| Formula | Symmetry | Theory | Formation energy [eV per atom] |
|---|---|---|---|
| strontium gold germanide SrAuGe$_{3}$ | I4mm | RPA@r²SCAN | -0.3 |